Simulation summary

Crystal & Space group & Case & Theory & Remark & Result \\
\hline
C2H4N2Te2 & P21/c & on the lattice of C2H4N2Se2 & DFT (r2SCAN) & doubtful & hole mass (harmonic mean over directions) 0.777 m_e \\
Pd$_2$CoSn$_4$ & #12 & +1.5% biaxial strain in the (001) plane & DFT (PBEsol) & - & volume 20 Å³/atom \\
LaMoN$_3$ & #11 & +2% biaxial strain in the (001) plane & hybrid DFT (HSE06) & - & theoretical smallest direct gap 2.442 eV \\
In$_7$GaSe$_5$S$_3$ & #156 & - & optB86b-vdW & doubtful: it includes the strain energy of another functional's geometry & energy of formation -0.5 eV/atom \\
V2ZrTaW4Si4 & Amm2 & - & DFT (r2SCAN) & - & elastic Debye temperature 441.0 K \\
AgSnTlS3 & Cmcm & +1.6% biaxial strain in the (001) plane & MS-B86bl & - & theoretical smallest direct gap 0.815 eV \\
La$_4$RhAg$_3$ & #25 & - & PET-MAD-S 1.6 (machine-learned potential) & - & bulk modulus 50 GPa \\
Mn$_3$FeAl$_4$ & #123 & - & DFT (PBEsol) & - & volume 12 Å³/atom \\
SrNa$_2$S$_2$ & #139 & on the lattice of SrAg2S2 & hybrid DFT (HSE06) & - & theoretical band gap 3.5 eV \\
TlCu$_2$InCl$_6$ & #148 & - & DFT (r2SCAN) & - & energy of formation -1.0 eV/atom \\
BaIn$_2$O$_4$ & #11 & +1.6% biaxial strain in the (100) plane, other dimensions held & DFT (r2SCAN) & - & mean distance to the nearest neighbour 2.254 Å; shortest distance from In to its first shell of neighbours 2.156 Å; longest distance from In to its first shell of neighbours 2.274 Å \\
Mn$_4$Fe$_3$Pd & #69 & - & PBEsol+DMFT & - & largest lasting moment of a d shell in the paramagnet 2.689 μB; largest instantaneous moment of a d shell 3.112 μB \\
MoVS3Se & Pm & - & r2SCAN+rVV10 & - & mean distance from the Mo site to its 6 nearest neighbours 2.461 Å \\
CoPt3 & I4/mmm & - & EAM (force field) & - & bulk modulus 286 GPa \\
TlCoCl3 & P63/mmc & spins up-down-up-down & MS-B86bl & - & largest spin moment on one atom 2.563 μB; energy relative to the parallel start -54.08 meV per Co atom \\
TiPdAu & I4mm & - & DFT (PBEsol) & - & lattice constant a 3.335 Å; lattice constant c 8.475 Å; density 12.37 g/cm³; mean distance to the nearest neighbour 2.707 Å \\